Simulation summary

amorphous Si₃N₄ with 4.3×10¹⁴ cm⁻² NH₂ and 4.3×10¹⁴ cm⁻² NH, Mo(C6H6)2 adsorbed on a full inhibitor layer of acetic acid (bound by AcOH + NH2* → C2H3O2* + NH3; 4.3 per nm²), 1.16 nm² surface unit cell
functional: transition-state theory on HSE06-D3(BJ)//r²SCAN+rVV10
remark: not checked against measurements; a structure isn't fully relaxed; one patch of a glass that a learned potential made; the slab has a lower form; with estimated vibrations
Arrhenius activation energy of molecular desorption (250 °C): 0.64 eV
log10 of the rate constant of molecular desorption in s⁻¹ (150 °C): 8.7
log10 of the rate constant of molecular desorption in s⁻¹ (250 °C): 10.2
log10 of the rate constant of molecular desorption in s⁻¹ (350 °C): 11.2

pristine W(110), bis(ethylbenzene)molybdenum adsorbed on a full inhibitor layer of aniline (bound by aniline → C6H6N* + ½ H2; 2.0 per nm²), 1.48 nm² surface unit cell
functional: transition-state theory on r²SCAN+rVV10
remark: not checked against measurements; a structure isn't fully relaxed; with estimated vibrations
Arrhenius activation energy of molecular desorption (250 °C): 1.08 eV
log10 of the prefactor of molecular desorption in s⁻¹ (250 °C): 18.4
log10 of the rate constant of molecular desorption in s⁻¹ (150 °C): 5.5
log10 of the rate constant of molecular desorption in s⁻¹ (250 °C): 8.0
log10 of the rate constant of molecular desorption in s⁻¹ (350 °C): 9.7

amorphous SiO2 with 4.1 OH per nm², MoCl5 adsorbed, 1.45 nm² cell
functional: transition-state theory on HSE06-D3(BJ)//r²SCAN+rVV10
remark: not checked against measurements; one patch of a glass that a learned potential made; the slab has a lower form
Arrhenius activation energy of molecular desorption (250 °C): 1.07 eV
log10 of the rate constant of molecular desorption in s⁻¹ (150 °C): 5.2
log10 of the rate constant of molecular desorption in s⁻¹ (250 °C): 7.6
log10 of the rate constant of molecular desorption in s⁻¹ (350 °C): 9.2
log10 of the rate constant of molecular desorption in s⁻¹ (450 °C): 10.4

bare Ru(0001), bis(ethylcyclopentadienyl)ruthenium adsorbed on a full inhibitor layer of 1,3-dimethylimidazol-2-ylidene (bound by IMe → C5H7N2* + ½ H2; 3.8 per nm²), less one molecule per cell,, 1.57 nm² cell
functional: transition-state theory on optB88-vdW//r²SCAN+rVV10
remark: not checked against measurements; with estimated vibrations
Arrhenius activation energy of molecular desorption (250 °C): 1.08 eV
log10 of the rate constant of molecular desorption in s⁻¹ (150 °C): 5.4
log10 of the rate constant of molecular desorption in s⁻¹ (250 °C): 7.8
log10 of the rate constant of molecular desorption in s⁻¹ (350 °C): 9.5

non-crystalline HfO₂ with 6.7 surface OH groups per square nanometer, (tert-butyl)phosphine adsorbed, 1.19 nm² surface unit cell
functional: transition-state theory on rev-vdW-DF2//r²SCAN+rVV10
remark: not checked against measurements; one patch of a glass that a learned potential made
Arrhenius activation energy of molecular desorption (250 °C): 0.76 eV
log10 of the rate constant of molecular desorption in s⁻¹ (150 °C): 7.9
log10 of the rate constant of molecular desorption in s⁻¹ (250 °C): 9.6
log10 of the rate constant of molecular desorption in s⁻¹ (350 °C): 10.8
log10 of the rate constant of molecular desorption in s⁻¹ (450 °C): 11.6

non-crystalline Al₂O₃ with 7.2 surface OH groups per square nanometer, bis(ethylcyclopentadienyl)ruthenium adsorbed on a full inhibitor layer of aniline (bound by aniline + OH* → C6H6N* + H2O; 4.5 per nm²), less one molecule per cell,, 1.11 nm² surface unit cell
functional: transition-state theory on HSE06-D3(BJ)//r²SCAN+rVV10
remark: not checked against measurements; crowded by its periodic images; one patch of a glass that a learned potential made; the slab has a lower form; with estimated vibrations
Arrhenius activation energy of molecular desorption (250 °C): 0.68 eV
log10 of the rate constant of molecular desorption in s⁻¹ (150 °C): 10.1
log10 of the rate constant of molecular desorption in s⁻¹ (250 °C): 11.7
log10 of the rate constant of molecular desorption in s⁻¹ (350 °C): 12.7